Computed values

r²SCAN+rVV10 predicts that BMe3 adsorbed on α-quartz SiO2(0001) with 9.7 geminal silanols per nm² (coverage 0.70 per nm², intact) (remark: this method missed its lab check) has an energy of adsorption, negative when adsorption is favorable of -0.38 eV.